We ran PBEsol on TlGaPAs (No. 46) and found that its formation enthalpy is 0.0 eV atom⁻¹. We ran PBE+D3(BJ) on Cd2AsCl (No. 160) and found that its formation enthalpy is -0.4 eV atom⁻¹. When Ba2SrTi3O9 (Pm) is calculated with WC (remark: doubtful: it includes the strain energy of another functional's geometry), the formation enthalpy is -3.4 eV atom⁻¹. When silver aluminum ditelluride (No. 160) is calculated with MACE-MPA-0 (machine-learned potential), the formation enthalpy is -0.3 eV atom⁻¹. We ran PBEsol on AgCu2I3 (No. 119) and found that its formation enthalpy is -0.3 eV atom⁻¹. When Sc5InAlN7 (No. 8) is calculated with PBEsol, the formation enthalpy is -1.6 eV atom⁻¹. We ran WC on ZrSnS4 (Cmmm) (remark: doubtful: it includes the strain energy of another functional's geometry) and found that its formation enthalpy is -0.9 eV atom⁻¹. When GeSiO4 (No. 65) is calculated with SevenNet-l3i5+D3(BJ) (machine-learned potential), the formation enthalpy is -2.2 eV atom⁻¹. We ran PBEsol on zirconium orthogermanate (No. 13) and found that its formation enthalpy is -2.5 eV atom⁻¹. We ran rev-vdW-DF2 on W2S3Se (No. 44) and found that its formation enthalpy is -0.9 eV atom⁻¹. When Sn2TiSiO8 (No. 119) is calculated with SevenNet-l3i5 (machine-learned potential), the formation enthalpy is -2.1 eV atom⁻¹. When NaGeI3 (No. 160) is calculated with MS2 (remark: doubtful: it includes the strain energy of another functional's geometry), the formation enthalpy is -0.7 eV atom⁻¹. We ran PET-OMat-S+D3(BJ) (machine-learned potential) on In2GaSb3 (No. 156) and found that its formation enthalpy is 0.0 eV atom⁻¹. We ran PBE on Sr2ZrRuO6 (No. 123) and found that its formation enthalpy is -2.5 eV atom⁻¹. When YSc2In2N5 (No. 8) is calculated with SevenNet-0 (machine-learned potential), the formation enthalpy is -1.0 eV atom⁻¹. When InBN2 (No. 35) is calculated with rev-vdW-DF2, the formation enthalpy is 0.0 eV atom⁻¹. We ran r2SCAN on zirconium monosilicide (No. 65) and found that its formation enthalpy is -0.6 eV atom⁻¹. As measured, ZrSi (phase not stated) has a formation enthalpy of -155 kJ/mol, or -0.802 eV/atom (298 K). We ran PBEsol on LiSbS2 (R3m) and found that its formation enthalpy is -0.6 eV atom⁻¹. When Ni2AgSn (No. 216) is calculated with RPBE, the formation enthalpy is 0.2 eV atom⁻¹. When Ta2WCrN2 (No. 99) is calculated with r2SCAN, the formation enthalpy is -0.8 eV atom⁻¹. We ran LDA on WNbSe4 (No. 187) (remark: doubtful: it includes the strain energy of another functional's geometry) and found that its formation enthalpy is -0.7 eV atom⁻¹. When In2GaTe2S2 (Pm) is calculated with r2SCAN (remark: doubtful: it includes the strain energy of another functional's geometry), the formation enthalpy is -0.4 eV atom⁻¹. When In8N5P3 (No. 156) is calculated with PBE, the formation enthalpy is 0.1 eV atom⁻¹. We ran PET-OMat-S (machine-learned potential) on Zn2SSe (No. 156) and found that its formation enthalpy is -0.8 eV atom⁻¹. We ran rev-vdW-DF2 on Si6O (No. 162) and found that its formation enthalpy is 0.3 eV atom⁻¹. We ran PBE on CdPt7 (No. 225) (remark: doubtful: it includes the strain energy of another functional's geometry) and found that its formation enthalpy is -0.1 eV atom⁻¹. We ran PBE on TaNb3O8 (No. 10) (remark: doubtful: it includes the strain energy of another functional's geometry) and found that its formation enthalpy is -2.3 eV atom⁻¹. When PbHgS2 (P-4m2) is calculated with PBEsol, the formation enthalpy is -0.2 eV atom⁻¹. When NbTi3O8 (No. 12) is calculated with SCAN (remark: doubtful: it includes the strain energy of another functional's geometry), the formation enthalpy is -3.2 eV atom⁻¹. We ran r2SCAN on PdAuSn8 (No. 21) (remark: doubtful: it includes the strain energy of another functional's geometry) and found that its formation enthalpy is -0.1 eV atom⁻¹. We ran revPBE on Zr3Ti2N5 (C2/m) (remark: doubtful: it includes the strain energy of another functional's geometry) and found that its formation enthalpy is -1.7 eV atom⁻¹. When SrPbTi2O6 (No. 38) is calculated with PBEsol, the formation enthalpy is -2.8 eV atom⁻¹.